Computed values

formula & symmetry & functional & result \\
\hline
manganese(II) perrhenate (MnRe$_{2}$O$_{8}$) & C2/m & HSE06 hybrid DFT & calculated lowest direct bandgap 3.49 eV \\
Na$_{2}$Ni$_{2}$Pd$_{3}$S$_{6}$ & Immm & HSE06 hybrid DFT & calculated lowest direct bandgap 1.37 eV \\
AuCl3 & P21/c & HSE06 hybrid DFT & calculated lowest direct bandgap 2.54 eV \\
CaHfS3 & Cmcm & rev-vdW-DF2 & calculated lowest direct bandgap 0.58 eV \\
Na$_{2}$HgO$_{2}$ & I4/mmm & r2SCANh & calculated lowest direct bandgap 2.89 eV; theoretical density 6.10 g/cc; ΔE vs. competing phases -142 meV per atom \\
MnGeF$_{8}$ & Imm2 & r2SCAN+U & calculated lowest direct bandgap 2.38 eV \\
RbTlMg$_{2}$F$_{6}$ & Fm$\bar{3}$m & r2SCAN0 & calculated lowest direct bandgap 7.63 eV; theoretical density 5.66 g/cc; ΔE vs. competing phases 3 meV per atom \\
Li$_{3}$(CN$_{2}$)(N$_{3}$) & Cm & HSE06 hybrid DFT & calculated lowest direct bandgap 5.13 eV \\
Li$_{2}$ZrBr$_{6}$ & P$\bar{3}$1c & HSE06 hybrid DFT & calculated lowest direct bandgap 3.75 eV \\
strontium oxychloride (Sr$_{4}$OCl$_{6}$) & P6$_{3}$mc & r2SCAN+rVV10 & calculated lowest direct bandgap 5.42 eV \\
HBO2 & P1 & HSE06 hybrid DFT & calculated lowest direct bandgap 8.67 eV \\
GdCu$_{3}$O$_{6}$ & C2/m & r2SCAN meta-GGA & calculated lowest direct bandgap 0.89 eV \\
Hg3IBr5 & Cc & HSE06 hybrid DFT & calculated lowest direct bandgap 3.05 eV \\
HfZrO4 & P21 & HSE06 hybrid DFT & calculated lowest direct bandgap 5.91 eV; calculated band gap in the presence of spin-orbit coupling 5.71 eV; theoretical density 8.24 g/cc; ΔE vs. competing phases 23 meV per atom \\
RbCoMn$_{3}$O$_{8}$ & Cm & r2SCAN+rVV10 & calculated lowest direct bandgap 1.05 eV \\
diuranium pentoxide (U$_{2}$O$_{5}$) & C2/m & r2SCAN+U & calculated lowest direct bandgap 1.55 eV \\
HfP$_{2}$S$_{6}$ & Fdd2 & HSE06 hybrid DFT & calculated lowest direct bandgap 3.38 eV \\
platinum(IV) bromide (PtBr$_{4}$) & I$\bar{4}$3m & HSE06 hybrid DFT & calculated lowest direct bandgap 1.87 eV \\
AgCo2F6 & P1 & r2SCAN+U & calculated lowest direct bandgap 1.27 eV \\
CuSeO4 & Cmcm & r2SCAN meta-GGA & calculated lowest direct bandgap 0.77 eV \\
Cu$_{2}$Mn$_{3}$O$_{8}$ & C2/m & r2SCAN+U & calculated lowest direct bandgap 0.37 eV \\
CsRbNaSb & F$\bar{4}$3m & HSE06 hybrid DFT & calculated lowest direct bandgap 1.47 eV \\
Rb$_{2}$Te$_{2}$ & P4/mbm & r2SCAN+rVV10 & calculated lowest direct bandgap 1.23 eV \\
Li$_{7}$AsF$_{4}$ & I4/mmm & HSE06 hybrid DFT & calculated lowest direct bandgap 2.85 eV \\